Simulation summary

Crystal & Case & Theory & Remark & Result \\
\hline
Rh thermal ALD on Rh(111) with Rh(CH2CHCH2)3 as the precursor and HCOOH as the co-reactant & doses: 10 Pa for 2 s then 100 Pa for 10 s, with 5 s purges & a mean-field microkinetic model on rev-vdW-DF2 (worse than guessing on published processes) & this model missed its lab check; the model has no sink for the precursor's carbon, so any that stays limits growth; self-limited growth, with solid C favoured & net per-cycle Rh growth at 400 °C 1.3 atoms/nm² \\
thermal ALD of RhSi on Si-terminated MnP-type RhSi(011) (b < a < c) using RhF6 followed by SiH3Cl & doses: 10 Pa for 2 s then 100 Pa for 10 s, with 5 s purges & a mean-field microkinetic model on r2SCAN+rVV10//rev-vdW-DF2 (worse than guessing on published processes) & this model missed its lab check; some by-products' volatility is assumed; saturation is unsure, as dense layers rebuild the surface; self-limited growth; the amount may depend on the film's assumed reach & net per-cycle Rh growth at 300 °C 12 atoms/nm²; net per-cycle Si growth at 300 °C 16 atoms/nm²; net per-cycle Rh growth at 400 °C 12 atoms/nm²; net per-cycle Si growth at 400 °C 16 atoms/nm² \\